Computed values

compound, space group, case, method, result
SiC, P63mc, "N on C's site at the Si core of the basal 90° Shockley partial, 4H polytype, Burgers vector 1/3⟨1-100⟩, line along ⟨11-20⟩, glide plane (0001), core structure: glide set, with the single-period reconstruction, one defect per 12.3 Å of line", r²SCAN, "dNN(N) at the dislocation core, q = +1 1.85 angstrom; Loewdin partial charge of the nitrogen atom at the dislocation core, for overall defect charge +1 -0.87 e; separation between the most favourable binding site and the centre of the dislocation core in charge state +1 2.9 angstrom; percentage excess in Voronoi volume, in the pristine core, at its preferred site in charge state +1 -4.1 %"
BAs, "F-43m, #216", "N_As at the As core of the 30° Shockley partial dislocation, Burgers vector 1/6⟨112⟩, line along ⟨110⟩, glide plane (111), core structure: glide set, with its core atoms paired along the line, one defect per 13.5 Å of line", r²SCAN, "shortest interatomic distance from N in the bulk crystal (charge state 0) 1.72 angstrom; Löwdin charge of N in the bulk, charge state 0 -0.29 e; bulk defect relaxation volume (q = 0) -18.4 Å³"